First-principles data

crystal; case; theory; remark; ¹⁷O NMR quadrupolar coupling parameter C_Q [MHz]
amorphous InGaZnO4 quenched at 3 K/ps; "O atom (bonded to 2 Ga and 1 Zn; 3.30 Å from the defect) at interstitial H (charge +1; as a hydroxyl; nearest metals Zn at 2.4 Å, Zn at 2.5 Å, In at 2.6 Å, Ga at 2.9 Å and In at 3.0 Å)"; HSE06 on r2SCAN geometries; "such values missed their lab check; a learned potential made the glass; includes a lasting rearrangement of the glass"; 5.27